DFT results

compound  space group  functional  CIELAB lightness  CIE 1976 a* coordinate  CIE 1976 b* coordinate  CIELAB chroma C*
Zr₅Ir₂Bi₂ intermetallic  Cmce  r²SCAN  74  2  1  2
barium copper fluoride BaCuF₆  R3̄m  r²SCAN  47  -17  -5  17
Ca2CoIr3  R-3m  r²SCAN  85  -2  1  2
Mg₅Zn₆Al intermetallic  Immm  r²SCAN  93  1  -1  2
Y₂ScMg₆ intermetallic  P6/mmm  r²SCAN  84  -1  6  6
Ca₄Ga₃Al intermetallic  Pmm2  r²SCAN  79  5  3  6
W₂PdPt₃ intermetallic  Pmm2  r²SCAN  79  1  -2  2
ScZnInSn  Pmmm  r²SCAN  85  -1  6  6
barium palladium copper antimonide Ba₂Pd₄CuSb₃  P4̄m2  r²SCAN  73  -2  12  12
La₃Ir₂ intermetallic  R3̄c  r²SCAN  72  -3  -4  5
thulium silver silicide TmAgSi  P6̄2m  r²SCAN  74  0.00  -1  1
scandium hafnium nitride Sc₅HfN₆  C2/m  r²SCAN  48  -5  -19  19